Computed values

crystal	symmetry	experiment	theory	E<sub>f</sub> [eV/atom]
BaO<sub>2</sub>	Cmce, no. 64	BaO2 (I4/mmm): formation enthalpy = -634.3 kJ/mol (single crystal, 298 K)	SevenNet-l3i5 (machine-learned potential)	-1.80
TaHf<sub>2</sub>C<sub>2</sub>N	P3m1, no. 156	-	r²SCAN	-1.23